compound & case & functional & remark & initial-state ⟨E_B(defect) − E_B(no defect)⟩ for the O 1s level of the same atoms [eV] \\
\hline
low-density non-crystalline InGaZnO4 (mass density 4.75 g/cm³) & 10 O atoms (those within 4 Å of the defect) at an O vacancy holding one H (charge +1; as H on metal; the missing O was bonded to 2 In and 1 Ga; nearest metals Ga at 1.7 Å, In at 2.1 Å, Zn at 3.3 Å, In at 3.4 Å and In at 3.6 Å) & r²SCAN & not checked against measurements; a learned potential made the glass; includes a lasting rearrangement of the glass; without the cell's charged background, about 0.2 eV higher per unit of positive charge & 0.15 \\